Simulation summary

crystal	space group	system	method	remark	result
indium phosphide	-	Na at the In position (Na(In)), spin state with total moment 1 μB for defect charge -1 and 0 μB for defect charge -2	HISS	this method missed its lab check	(-1/-2) CTL above the VBM 0.71 eV; (-1/-2) CTL below the CBM 1.02 eV
corundum (aluminum oxide)	-	interstitial N (N(i)), spin state with total moment 2 μB for defect charge +1 and 1 μB for defect charge 0	DD-r²SCAN	the same atoms are lower as another defect	(+1/0) CTL above the VBM 3.50 eV; (+1/0) CTL below the CBM 6.65 eV
monoclinic HfO2	P21/c	Ca on Hf's site next to N on O's site, in its lowest form at each charge	HSE	not checked against measurements	(+1/0) CTL above the VBM 2.07 eV; pressure coefficient of ε(+1/0) − EV -24 meV/GPa; pressure coefficient of EC − ε(+1/0) 25 meV/GPa
gallium arsenide	-	complex formed by an As vacancy defect and Si at the As position (Vac(As)–Si(As)), spin state with total moment 0 μB for defect charge +2 and 1 μB for defect charge +1	DD-r²SCAN	one charge is never the lowest (negative U)	(+2/+1) CTL above the VBM 0.40 eV; (+2/+1) CTL below the CBM 0.95 eV
rutile germania	-	Ir at the Ge position (Ir(Ge)), spin state with total moment 2 μB for defect charge +1 and 1 μB for defect charge 0	HSE	-	(+1/0) CTL above the VBM 1.45 eV; (+1/0) CTL below the CBM 2.33 eV
rutile (titanium dioxide)	-	Sc at the Ti position (Sc(Ti))	HSE	less sure for a partly filled d or f shell; the host's gap is unsure; set by a bond between the host's own atoms, which hardly bind the guest; not checked against measurements	(+1/-1) CTL above the VBM 0.45 eV
free-standing 2H-WS2 monolayer containing F_S next to V_S in the opposite S sublayer	-	-	HSE	the same atoms are lower as another defect; such values missed their lab check	(+1/0) CTL above the VBM 0.93 eV; (+1/0) CTL below the CBM 1.43 eV; (+1/0) charge transition level relative to the vacuum level -5.18 eV; (0/-1) CTL above the VBM 2.06 eV; (0/-1) CTL below the CBM 0.30 eV; (0/-1) charge transition level relative to the vacuum level -4.05 eV
ordered Mg0.25Zn0.75Se	P-43m, cubic	Sn at the Se position (Sn(Se)), ordered phase of the alloy	r²SCAN with HSE06 band edges	the host's gap may be too narrow	(+1/0) CTL above the VBM 1.10 eV; (+1/0) CTL below the CBM 1.53 eV; (0/-1) CTL above the VBM 1.82 eV; (0/-1) CTL below the CBM 0.82 eV
sinoite (disilicon dinitride oxide)	-	complex formed by an O vacancy defect and C at the N position (Vac(O)–C(N)), most stable geometry for each charge state	HSE	not checked against measurements	(0/-1) CTL above the VBM 2.66 eV; pressure coefficient of ε(0/-1) − EV 16 meV/GPa; pressure coefficient of EC − ε(0/-1) 42 meV/GPa
cubic scandia	Ia-3, cubic	Br at the O position (Br(O))	DD-RSH-CAM	the host's gap may be too wide; this method missed its lab check	(+2/+1) CTL above the VBM 1.55 eV; (+2/+1) CTL below the CBM 5.72 eV; (+1/0) CTL above the VBM 5.95 eV; (+1/0) CTL below the CBM 1.33 eV; (0/-1) CTL above the VBM 6.30 eV; (0/-1) CTL below the CBM 0.98 eV
orthorhombic Sb2Se3	Pnma	interstitial As	HSE	a lower state may be missing; a charge may not be stable; this method missed its lab check	(-1/-3) CTL above the VBM 1.32 eV; (-1/-3) CTL below the CBM 0.12 eV
ordered Hf0.5Zr0.5O2	Pc, monoclinic	complex formed by Y at the Zr position and Ta at the Hf position (Y(Zr)–Ta(Hf)), chemically ordered alloy, most stable configuration at every charge state	r²SCAN	not checked against measurements	(0/-1) CTL above the VBM 4.05 eV; pressure coefficient of ε(0/-1) − EV 13 meV/GPa; pressure coefficient of EC − ε(0/-1) 0 meV/GPa
ordered Ga0.75Al0.25P	P-43m, cubic	Si at the P position (Si(P)), ordered phase of the alloy	HSE	not converged with the cell's size; not checked against measurements	(0/-1) CTL above the VBM 0.26 eV; (0/-1) CTL below the CBM 2.03 eV
4H-silicon carbide	P6_3mc, hexagonal	Zn at the Si position (Zn(Si)), h Si site, moment 2 μB for q = 0 and 1 μB for q = -1, metastable structure for q = 0 and -1	DD-r²SCAN	the spin is unsure	(0/-1) CTL above the VBM 0.87 eV; (0/-1) CTL below the CBM 2.64 eV
BN	F-43m	interstitial Ar	DD-RSH-CAM	the carriers may be the host's own; a lower state may be missing; not converged with the cell's size; this method missed its lab check	(+1/0) CTL above the VBM 3.60 eV; (+1/0) CTL below the CBM 2.94 eV; (0/-2) CTL above the VBM 5.33 eV; (0/-2) CTL below the CBM 1.21 eV
wurtzite AlN	P63mc	Ca on Al's site next to Ca on Al's site, in its lowest form at each charge	DD-r²SCAN	not checked against measurements	(0/-1) CTL above the VBM 1.54 eV; pressure coefficient of ε(0/-1) − EV 5 meV/GPa; pressure coefficient of EC − ε(0/-1) 39 meV/GPa